{"compound": "underdense amorphous InGaZnO₄ of density 4.75 g/cm³", "system": "9 non-hydroxyl O atoms (those within 4 Å of the defect) at interstitial H (charge +1; as a hydroxyl; nearest metals In at 2.6 Å, In at 2.6 Å, Zn at 2.8 Å, In at 2.8 Å and Zn at 3.0 Å)", "method": "r²SCAN", "remark": "not checked against measurements; a learned potential made the glass; without the cell's charged background, about 0.2 eV higher per unit of positive charge", "initial-state ⟨EB(defect) − EB(no defect)⟩ for the O 1s level of the same atoms [eV]": 0.06}